Computed values

With DFT (PBEsol), we obtain for the Zn_{Cu} defect in fcc Cu (1 of 27 replaced) (remark: doubtful: it includes the strain energy of another functional's geometry) a ΔE_sub of -0.21 eV.